compound  symmetry  case  method  result
Sn<sub>5</sub>Si<sub>7</sub>  Cm  -  r2SCAN meta-GGA  formation enthalpy 0.15 eV per atom
HfNbAl<sub>6</sub>  C2/m  -  DFT (PBE)  lattice parameter a 9.607 angstrom; b-axis length 3.892 angstrom; c 7.806 angstrom
lithium gallium diselenide  Cm  -  DFT (PBEsol)  maximum phonon frequency at Γ (simulation cell) 444.8 cm⁻¹
Y<sub>2</sub>PdNiBi<sub>2</sub>  R3m  neutral V<sub>Bi</sub> (4-fold site), 24-atom supercell, referenced to the pure elements  DFT (PBEsol)  defect formation enthalpy ΔH<sub>f</sub> 3.78 eV
tohdite (HAl<sub>5</sub>O<sub>8</sub>)  -  Zn<sub>Al</sub> (site 1 of 3), 1/10 substitution  DFT (PBE)  net magnetic moment of the simulation cell (spin only) 0.969 Bohr magnetons; highest spin moment of any atom 0.205 Bohr magnetons
Fe<sub>2</sub>AsCl  P4mm  -  rev-vdW-DF2  V/N 17.7 Å^3/atom
carbon  R-3m  sheet, layer count 1  rev-vdW-DF2  cleaving energy 0.34 J m⁻²
Cu<sub>3</sub>Ga  P6<sub>3</sub>/mmc  (0001)-oriented surface, 4.3 Å slab  DFT (PBE)  specific surface energy 1.02 J m⁻²